First-principles data

Task: estimate the HSE06 result for InCu2 (C2/c) (under biaxial strain of +1.2% in the (010) plane).
Answer: density of states within about 0.2 eV of the Fermi level 0.250 states/eV per atom, energy relative to the unstrained cell 1.747 meV/atom and mean in-plane stress, positive in tension 1.471 GPa

Task: estimate the r²SCAN+SOC result for Zr2Hf3Sc (P-62m).
Answer: density of states within about 0.2 eV of the Fermi level 0.634 states/eV per atom

Q: What does HSE06 give for Zn2HgMg2Se5 (R3m)?
A: The computed smallest direct gap is 1.550 eV.

Task: estimate the HISS result for AlGa4P2Sb3 (R3m) (in the Ga4AlP2As3 lattice).
Answer: computed band gap 0.80 eV